Compound & Case & Method & Remark & Result \\
\hline
vapor-phase conversion of Al(CH3)2Cl to Al(N(CH3)2)(CH3)Cl by ligand exchange with SiH3N(CH3)2 (byproduct SiH3CH3) & - & PBE0-D3(BJ)//ωB97X-D3(BJ) & not checked against measurements & reaction enthalpy at 298 K -43.4 kJ/mol \\
gas-phase reaction Al(NMe2)3 + HF → AlF(NMe2)2 + HNMe2 & - & r2SCAN-D4//PBE0-D3(BJ) & not checked against measurements & reaction enthalpy at 298 K -104.0 kJ/mol \\
gas-phase reaction Mg(NEt2)2 → Mg(NHEt)(NEt2) + C2H4 & - & r2SCAN-D4//PBE0-D3(BJ) & not checked against measurements & reaction enthalpy at 298 K 90.7 kJ/mol \\
gas-phase reaction PtCl2 → PtCl + Cl & - & ωB97M(2)//PBE0-D3(BJ) & not checked against measurements; spin-orbit coupling is treated only roughly; the program warned about an electronic state & reaction enthalpy at 298 K 338.6 kJ/mol \\
gas-phase reaction TiCl4 + HF → TiFCl3 + HCl & - & PBE0-D3(BJ) & not checked against measurements & reaction enthalpy at 298 K -19.5 kJ/mol; reaction entropy at 298 K and 1 bar 14 J/(mol K) \\
gas-phase reaction Hf(NMe2)3(NEt2) → HfH(NMe2)3 + EtN=CHMe & - & ωB97M(2)//PBE0-D3(BJ) & not checked against measurements & reaction enthalpy at 298 K 174.6 kJ/mol \\
ligand-exchange pathway from AlF3 + AlH3 to AlHF2 + AlH2F in the gas phase & - & CCSD(T)//ωB97X-D3(BJ) & not checked against measurements & reaction enthalpy at 298 K -21.4 kJ/mol \\
the gas-phase ligand exchange Al(CH3)3 + AlI3 → Al(CH3)2I + Al(CH3)I2 & - & CCSD(T)//ωB97X-D3(BJ) & not checked against measurements & reaction enthalpy at 298 K -29.3 kJ/mol \\
gas-phase reaction SiH2Me2 + H2O → SiHMe2(OH) + H2 & - & PBE0-D3(BJ) & - & reaction enthalpy at 298 K -78.7 kJ/mol; reaction entropy at 298 K and 1 bar -16 J/(mol K) \\
the gas-phase oxidative addition TaHCp2 + H2 → TaH3Cp2 & - & ωB97M-V//ωB97X-D3(BJ) & this method missed its lab check on transition metals' reaction enthalpies; strong spin-orbit coupling is left out & reaction enthalpy at 298 K -117.4 kJ/mol; Gibbs energy of reaction at 100 °C and 1 bar -64.3 kJ/mol; Gibbs energy of reaction at 200 °C and 1 bar -49.7 kJ/mol; Gibbs energy of reaction at 300 °C and 1 bar -35.0 kJ/mol; Gibbs energy of reaction at 400 °C and 1 bar -20.2 kJ/mol \\
gas-phase reaction AlH2I → AlHI + H & - & ωB97M-V//PBE0-D3(BJ) & not checked against measurements & reaction enthalpy at 298 K 349.2 kJ/mol \\
the gas-phase silylation WOF4 + Si2H6 → WO(SiH3)F3 + SiH3F & - & ωB97M-V//ωB97X-D3(BJ) & not checked against measurements & reaction enthalpy at 298 K -4.4 kJ/mol; Gibbs energy of reaction at 100 °C and 1 bar -10.6 kJ/mol; Gibbs energy of reaction at 200 °C and 1 bar -11.9 kJ/mol; Gibbs energy of reaction at 300 °C and 1 bar -13.2 kJ/mol; Gibbs energy of reaction at 400 °C and 1 bar -14.4 kJ/mol \\
gas-phase reaction RuF3 + NH3 → RuF2(NH2) + HF & - & PBE0-D3(BJ) & not checked against measurements; a ground state's spin is unsure & reaction enthalpy at 298 K -15.5 kJ/mol; reaction entropy at 298 K and 1 bar -22 J/(mol K) \\
gas-phase reaction Bi(NiPr2)3 → Bi(NHiPr)(NiPr2)2 + propene & - & ωB97M(2)//PBE0-D3(BJ) & not checked against measurements & reaction enthalpy at 298 K 42.5 kJ/mol \\
gas-phase reaction CH2NCCH → CHCNCH + H & - & rev-vdW-DF2//PBE0-D3(BJ) & - & reaction enthalpy at 298 K 403.1 kJ/mol \\
the gas-phase reaction Ta(NtBu)(NEtMe)3 + NH3 → Ta(NtBu)(NH2)(NEtMe)2 + HNEtMe & - & ωB97M-V//PBE0-D3(BJ) & not checked against measurements & reaction enthalpy at 298 K 6.5 kJ/mol; Gibbs energy of reaction at 298 K and 1 bar -7 kJ/mol; Gibbs energy of reaction at 500 K and 1 bar -18 kJ/mol; Gibbs energy of reaction at 700 K and 1 bar -30 kJ/mol \\
gas-phase reaction Hf(NiPr2)(OMe)3 → Hf(NHiPr)(OMe)3 + propene & - & ωB97M(2)//PBE0-D3(BJ) & not checked against measurements & reaction enthalpy at 298 K 74.1 kJ/mol \\
the gas-phase abstraction MoOCl3 + CH3 → MoOCl2 + CH3Cl & - & PBE0-D3(BJ)//ωB97X-D3(BJ) & the same calculation in ωB97M-V missed its lab check on transition metals' reaction enthalpies & reaction enthalpy at 298 K -24.5 kJ/mol \\
gas-phase reaction BH2(vinyl) → BH3 + C2H2 & - & ωB97M-V//PBE0-D3(BJ) & not checked against measurements & reaction enthalpy at 298 K 206.9 kJ/mol; Gibbs energy of reaction at 298 K and 1 bar 170 kJ/mol; Gibbs energy of reaction at 500 K and 1 bar 145 kJ/mol; Gibbs energy of reaction at 700 K and 1 bar 119 kJ/mol \\
the gas-phase reaction RuI3 + NH3 → RuI2(NH2) + HI & - & ωB97M-V//PBE0-D3(BJ) & not checked against measurements & reaction enthalpy at 298 K 67.6 kJ/mol; Gibbs energy of reaction at 298 K and 1 bar 71 kJ/mol; Gibbs energy of reaction at 500 K and 1 bar 72 kJ/mol; Gibbs energy of reaction at 700 K and 1 bar 71 kJ/mol \\
the gas-phase oxidative addition Rh(EtCp)(CO) + Si2H6 → Rh(EtCp)(SiH3)2(CO) & - & ωB97M-V//ωB97X-D3(BJ) & this method missed its lab check on transition metals' reaction enthalpies & reaction enthalpy at 298 K -262.3 kJ/mol; Gibbs energy of reaction at 100 °C and 1 bar -193.4 kJ/mol; Gibbs energy of reaction at 200 °C and 1 bar -174.5 kJ/mol; Gibbs energy of reaction at 300 °C and 1 bar -155.7 kJ/mol; Gibbs energy of reaction at 400 °C and 1 bar -136.9 kJ/mol \\
gas-phase reaction InH2(SiMe3) → InH + SiHMe3 & - & ωB97M-V//PBE0-D3(BJ) & not checked against measurements & reaction enthalpy at 298 K 13.6 kJ/mol; Gibbs energy of reaction at 298 K and 1 bar -19 kJ/mol; Gibbs energy of reaction at 500 K and 1 bar -42 kJ/mol; Gibbs energy of reaction at 700 K and 1 bar -64 kJ/mol \\
gas-phase reaction AlHCl2 → AlCl2 + H & - & r2SCAN+rVV10//PBE0-D3(BJ) & not checked against measurements & reaction enthalpy at 298 K 333.8 kJ/mol \\
ligand-exchange pathway from TiBr4 + AlI3 to TiBr3I + AlBrI2 in the gas phase & - & ωB97M-V//ωB97X-D3(BJ) & not checked against measurements & reaction enthalpy at 298 K 2.3 kJ/mol; Gibbs energy of reaction at 100 °C and 1 bar -5.1 kJ/mol; Gibbs energy of reaction at 200 °C and 1 bar -7.0 kJ/mol; Gibbs energy of reaction at 300 °C and 1 bar -9.0 kJ/mol; Gibbs energy of reaction at 400 °C and 1 bar -10.9 kJ/mol \\
gas-phase reaction SiCl3CH2CHCH2 → SiCl3CHCHCH2 + H & - & ωB97M(2)//PBE0-D3(BJ) & not checked against measurements & reaction enthalpy at 298 K 362.1 kJ/mol \\
gas-phase reaction Te(NHMe)2 → TeH(NHMe) + HN=CH2 & - & PBE0-D3(BJ) & not checked against measurements & reaction enthalpy at 298 K 94.1 kJ/mol; reaction entropy at 298 K and 1 bar 167 J/(mol K) \\
gas-phase reaction SiMe3(NEtMe) → SiHMe3 + MeN=CHMe & - & PBE0-D3(BJ) & not checked against measurements & reaction enthalpy at 298 K 133.1 kJ/mol; reaction entropy at 298 K and 1 bar 164 J/(mol K) \\
gas-phase reaction CHCCHCCHCHO → CHCCCCHCHO + H & - & optB88-vdW//PBE0-D3(BJ) & not checked against measurements & reaction enthalpy at 298 K 313.3 kJ/mol \\
gas-phase ligand exchange Cu(Me-amd) + BH3 → CuH + BH2N(C(CH3)(NCH3))(CH3) & Me-amd: N,N'-dimethylacetamidinate & CCSD(T)//ωB97X-D3(BJ) & not checked against measurements & reaction enthalpy at 298 K -79.5 kJ/mol \\
gas-phase reaction TiF4 + NH3 → TiF3(NH2) + HF & - & PBE0-D3(BJ) & not checked against measurements & reaction enthalpy at 298 K 89.8 kJ/mol; reaction entropy at 298 K and 1 bar 27 J/(mol K) \\
gas-phase reaction S(OtBu)2 → S(OH)(OtBu) + Me2C=CH2 & - & PBE0-D3(BJ) & not checked against measurements & reaction enthalpy at 298 K 79.4 kJ/mol; reaction entropy at 298 K and 1 bar 195 J/(mol K) \\
gas-phase protolysis Ir(acac)(cod) + CH3OH → Ir(CH3O)(cod) + Hacac & Hacac: acetylacetone (enol), acac: acetylacetonate, cod: 1,5-cyclooctadiene & PBE0-D3(BJ)//ωB97X-D3(BJ) & the same calculation in ωB97M-V missed its lab check on transition metals' reaction enthalpies & reaction enthalpy at 298 K 141.7 kJ/mol \\